A neutral P vacancy in Ga4N2PAs [Pm] (32-atom cell) was studied in BEEF-vdW, where its average DOS within approximately ±0.4 eV of the Fermi level equals 0.102 states/eV per atom. Within TASK, AlB2N2P [I-4m2] is found to have a computed energy gap of 1.65 eV. Iron incorporated on the nickel sublattice in YNiP [P6_3/mmc] (1/12 substitution) was studied in r2SCAN, where its average DOS within approximately ±0.4 eV of the Fermi level equals 0.476 states/eV per atom, its spin polarisation of the electronic states near the Fermi level equals -8.91 %, its total spin moment per cell equals 1.825 μ_B and its largest atomic spin magnetic moment equals 2.380 μ_B. Gold incorporated on the titanium sublattice in 1T-titanium disulfide [P-3m1] (1/9 substitution) was studied in HSE06+D3(BJ) (remark: doubtful: it includes the strain energy of another functional's geometry), where its substitution energy equals 6.49 eV. Within MS0, Hf4CuGaC2 [P-6m2] is found to have an average DOS within approximately ±0.4 eV of the Fermi level of 0.467 states/eV per atom. Within PBEsol, the (110) face of In2GaTe3 [I4/mmm] (thickness t = 9.1 Å) (remark: doubtful) is found to have an average DOS within approximately ±0.2 eV of the Fermi level of 0.396 states/eV per atom. Within MACE-MPA-0 (machine-learned potential), silver indium selenide [P2_1] is found to have an elastic Debye temperature θ_D of 149.0 K. Experimentally, AgInSe2 (chalcopyrite, I-42d) has a Debye temperature of 138 K (single crystal). The (101) face of YMnGe [P4/nmm] (thickness t = 10.3 Å) was studied in PBEsol, where its surface formation energy equals 1.62 J/m^2. Within HISS, the (010) face of K2HgTe2 [C2/m] (thickness t = 7.0 Å) is found to have an IP of 5.52 eV. Sc6MgZnO2 [Fm-3m] was studied in PBEsol, where its incompressibility equals 100 GPa. Zn substituting for Ag (next to 12 Ag) in RhAg7 [Fm-3m] (14.3% Zn) was studied in SOGGA, where its average DOS within approximately ±0.4 eV of the Fermi level equals 0.402 states/eV per atom. FrK2NbO4 [I-42m] was studied in r2SCANh, where its computed width of the largest electronic gap close to E_F equals 5.021 eV and its computed E_gap (HOMO-LUMO) equals 5.021 eV. Scandium incorporated on the zirconium sublattice in ZrAgZnSn [Pmmm] (1/8 substitution) was studied in PBEsol, where its average DOS within approximately ±0.4 eV of the Fermi level equals 0.367 states/eV per atom. Pb substituting for Bi in a sheet of NiBi2F8 (1 in 6) was studied in r2SCAN+rVV10 (remark: not the ground state), where its IP equals 7.87 eV. The (11-20) face of NiAgAl3 [R3m] (thickness t = 4.2 Å) was studied in HSE12s, where its work function equals 4.39 eV. ScZrP2 [R-3m] was studied in PBEsol, where its formation energy from the elements equals -1.53 eV/atom.